Computed values

Compound, Symmetry, Method, Average volume per atom [Å^3/atom]
BaYAgSeS2, Cmcm, r2SCAN+rVV10, 25.2
Co₂PtSi₂, No. 127, r2SCAN, 11.7
BiCd2FeO6, P21/c, r2SCAN+U, 12.1
Ba2Pd(AsO4)2, C2/m, r2SCAN, 17.6